Simulation summary

DFT (r2SCAN) run on ZnPd2Zr (space group Fm-3m, #225) finished: C11 = 174 GPa, C12 = 147 GPa, C44 = 38.2 GPa
r²SCAN+U run on Cu2NiMn3O8 (space group R-3m) finished: C11 = 257 GPa, C12 = 127 GPa, C13 = 126 GPa, C33 = 278 GPa, C44 = 49.5 GPa, C14 = 15.8 GPa